Calculated properties

[B3LYP-D4/C-PCM with no outer waters] aqueous species Fe(C3H4N2)(H2O)5²⁺, octahedral, quintet, ligand bound by 1 ring N, protonated at ring N; ligand, in any protonation state: imidazole: highest harmonic wavenumber = 3834 cm-1
[r2SCAN (VASP)] silicon (space group Fd-3m), interstitial palladium atom at an extrinsic-type stacking fault lying in the (111) plane, 0 charge state, referenced to its preferred site in the bulk (remark: not checked against measurements): site energy (0.4 Å from the fault's middle, beside 4 Si) = 0.000 eV, site energy (2.1 Å from the fault's middle, beside 6 Si) = -0.060 eV, site energy (3.1 Å from the fault's middle, beside 8 Si) = 0.028 eV, site energy (12.2 Å from the fault's middle, beside 4 Si) = 0.001 eV
[transition-state theory on HSE06-D3(BJ)//r2SCAN+rVV10] amorphous SiO2 surface bearing 4.1 OH groups per nm², reaction [C2H3O2]* + Hf(OtBu)4 → OtBu* + [C2H3O2]Hf(OtBu)3 (Hf(OtBu)4 = tetrakis(tert-butoxo)hafnium) at a full inhibitor layer of acetic acid (bound by AcOH + OH* → C2H3O2* + H2O; 3.4 per nm²), 1.45 nm² supercell, gas pressure 10 Pa (remark: not checked against measurements; an unconfirmed saddle; one patch of a glass that a learned potential made; the slab has a lower form; with estimated vibrations): log10 of the rate constant of the reaction from the adsorbed state in s⁻¹ (250 °C) = 0.0
[HSE06 on r2SCAN geometries] amorphous multicomponent oxide with In, Ga and Zn cations in a mole ratio of 5:1:3, O atom (bonded to 3 In and 1 Zn; 3.82 Å from the defect) at interstitial H (charge -1; as a hydroxyl; nearest metals In at 2.4 Å, In at 2.6 Å, In at 2.6 Å, Ga at 2.7 Å and In at 3.0 Å) (remark: such values missed their lab check; a learned potential made the glass; the structure isn't a minimum in HSE06; it may ionize in a larger cell; metals trap two of the electrons, and in HSE06 such forms are almost never as stable as charge +1): quadrupole coupling C_Q of ¹⁷O = -1.79 MHz
[transition-state theory on r2SCAN+rVV10] otherwise adsorbate-free Si0.5Ge0.5(001) 2×1 surface, epitaxially strained to Si (−2.0%), reaction CH2* → CH* + H* (decomposition of an adsorbed fragment; the group's H moves to a surface Si atom that is two bonds from its site) bridging the two atoms of one dimer (Si and Si), periodic surface cell, 2.36 nm² (remark: this method missed its lab check on barriers; one random arrangement of the alloy): log10 of the rate constant of crossing the barrier in s⁻¹ (400 °C) = -3.0, log10 of the rate constant of crossing the barrier in s⁻¹ (600 °C) = 0.8, log10 of the rate constant of crossing the barrier in s⁻¹ (800 °C) = 3.1, log10 of the rate constant of crossing the barrier in s⁻¹ (1000 °C) = 4.7
[ωB97M-V/C-PCM//B3LYP-D4] aqueous cleavage of the Si-H bond of Si-H at a corner of a ten-atom cage cut from silicon and capped with H, as on a (111) face (a cluster model of silicon) by HF, extra explicit H2O: 3, etchant: 1 mol/L, pathway: direct, no adduct (remark: this method missed its lab check; the change with temperature is unreliable): log10 of the Eyring rate per bond in s⁻¹ (80 °C, 1 mol/L of etchant) = -8.4
[r2SCAN+rVV10] clean (110) surface of tungsten, reaction HfCp(NMe2)3 → C11H22HfN3* + H* (by C-H scission; HfCp(NMe2)3 = (cyclopentadienyl)tris(dimethylamido)hafnium) at a full inhibitor layer of CF3COOH (bound by CF3COOH → C2OF3* + O* + ½ H2; 3.4 per nm²), simulation cell cross-section 1.48 nm² (remark: not checked against measurements): transition-state energy (relative to the separated reactants) = -1.40 eV, shift of the transition-state energy by the inhibitor (inhibited less uninhibited surface, each at its best site) = 1.81 eV
[r2SCAN with semicore states] amorphous multicomponent oxide with In, Ga and Zn cations in a mole ratio of 3:1:2, O atom (bonded to 2 In and 1 Ga at 1.80 to 2.24 Å), defect-free, melt-quenched sample 3 (remark: such values missed their lab check; a learned potential made the glass): quadrupole coupling C_Q of ¹⁷O = 4.95 MHz
[B2GP-PLYP-D3(BJ)//ωB97X-D3(BJ)] gas-phase dissociative ionization e⁻ + Co(MeCp)(CO)2 → Co(CO)2 + MeCp⁺ + 2 e⁻ (remark: not checked against measurements; spin-contaminated; a ground state's spin is unsure): thermochemical threshold energy at 0 K = 11.74 eV
[DFT-HSE06] beta-Si3N4 (space group P63/m), Ga on Si's site, in its lowest form at each charge (remark: the supercell may bias an open shell's anisotropy; not checked against measurements): change in formation energy at a hydrostatic volume change of -1.5% (charge 0) = 166 meV, change in formation energy at a hydrostatic volume change of +1.5% (charge 0) = -165 meV, change in formation energy at -2% biaxial strain in the (001) plane (charge 0) = 418 meV, change in formation energy at +2% biaxial strain in the (001) plane (charge 0) = -454 meV, change in formation energy at -1% strain under uniaxial stress along [100] in the most favourable orientation (charge 0) = 30 meV, change in formation energy at +1% strain under uniaxial stress along [100] in the most favourable orientation (charge 0) = -81 meV
[HSE06 on r2SCAN geometries] CdTe (space group F-43m), I on Te's site at the intrinsic stacking fault on (111), charge +1 (remark: not checked against measurements): segregation energy (on the site nearest the fault plane, negative if bound, from the side of the polar fault on which the guest's energy is lower) = -0.002 eV, segregation energy (on the lowest site near the fault, negative if bound, from the side of the polar fault on which the guest's energy is lower) = -0.006 eV
[ωB97M-V/SMD//B3LYP-D4] first transition state in the aqueous cleavage of the B-O bond of B(OH)F-OSi(OH)3 (a cluster model of borosilicate glass) by OH⁻, 3 further explicit waters, etchant at 1 mol/L, associative path; at this point: B-O forms and H transfer: B-O Wiberg bond order (bond to the leaving group) = 0.93, intrinsic atomic orbital charge on the central B = 0.99 e, intrinsic atomic orbital charge on the leaving O = -0.90 e, B-O Wiberg bond order (forming bond) = 0.26
[r2SCAN with semicore states] amorphous In-Ga-Zn oxide (In:Ga:Zn = 2:2:1), In atom (bonded to 6 O at 2.07 to 2.48 Å), defect-free, quenched sample 7 (remark: such values missed their lab check, which had only other elements; a learned potential made the glass; the sign means little, as η is near 1): quadrupole coupling C_Q of ¹¹⁵In = -186 MHz
[DFT-r2SCAN] C36 Laves phase TiCr2: lattice constant a = 4.836 Å, lattice constant c = 15.686 Å [measured: a = 4.932, c = 16.001 Å (C36)]
[ωB97M-V//ωB97X-D3(BJ)] the gas-phase dissociative ionization e⁻ + Zr(MeCp)(OMe) → Zr(OMe) + MeCp⁺ + 2 e⁻ (remark: not checked against measurements; a ground state's spin is unsure): thermochemical threshold energy at 0 K = 12.34 eV
[DFT (LDA)] polar Pca2₁ phase of ZrO2 with 6.25 cat.% Ce, (001)-oriented film at -3% biaxial strain, single Zr30Ce2O64 special quasirandom structure (remark: not checked against measurements): lattice constant a = 5.072 Å, lattice constant b = 4.892 Å, lattice constant c = 5.178 Å
[B2GP-PLYP-D3(BJ)//ωB97X-D3(BJ)] the gas-phase dissociative ionization e⁻ + GaI3 → GaI2 + I⁺ + 2 e⁻ (remark: not checked against measurements): thermochemical threshold energy at 0 K = 13.08 eV
[HSE06 on r2SCAN geometries] melt-quenched amorphous InGaZnO4 (quench rate 270 K/ps), Zn atom (bonded to 4 O; 2.00 Å from the defect) at an O vacancy (charge +2; the missing O was bonded to 2 In and 1 Zn; nearest metals Zn at 2.0 Å, In at 2.5 Å, In at 2.6 Å, Zn at 2.8 Å and Zn at 3.0 Å) (remark: such values missed their lab check; a learned potential made the glass; includes a lasting rearrangement of the glass): quadrupole coupling C_Q of ⁶⁷Zn = 12.7 MHz
[optB88-vdW//rev-vdW-DF2] SiN(CH3)2 adsorbed on Si-terminated ZrSi2(021) (axes c < a < b) (remark: the same calculation in rev-vdW-DF2 missed its lab check): formation energy (against CH4(g), NH3(g), SiH4(g) and H2(g)) = 0.50 eV
[DFT-r2SCAN] ruthenium (space group P63/mmc), exchange of a solute Ag atom with a neighboring Ru vacancy, jump distance 2.7 Å, fractional displacement (1, 1, 0) (remark: not checked against measurements): energy barrier = 1.38 eV
[r2SCAN with HSE06 band edges] cubic BAs (space group F-43m), Cr on B's site (remark: a further charge may be stable; a charge may not be stable; this method missed its lab check): lowest stable charge = -2 e
[PBE0-D3(BJ)//ωB97X-D3(BJ)] gas-phase ion-pair formation e⁻ + HfCpBr2 → HfCpBr⁺ + Br⁻ + e⁻ (remark: not checked against measurements): thermochemical threshold energy at 0 K = 7.73 eV
[CCSD(T) with measured sublimation enthalpies and rev-vdW-DF2's formation energy of the solid] reaction Ti(N(CH3)2)2Cl2(g) + 3 SiH3N(CH3)2(g) → TiSi2(s) + 5 CH3NCH2(g) + SiCl2(g) + 7 H2(g): reaction enthalpy at 298 K = 7.45 eV
[HSE06//r2SCAN+rVV10] amorphous HfO2 with 5.0 S-for-O substitutions per nm² on its originally clean surface, reaction O(surface) + H2S(g) → S(surface) + H2O(g), 1.20 nm^2 surface supercell (remark: not checked against measurements; a rebuilt layer, which a real surface needn't reach; one patch of a glass that a learned potential made): mean reaction energy (from zero up to this coverage) = 0.09 eV, mean reaction energy (from 2.5 per nm² up to this coverage) = 0.40 eV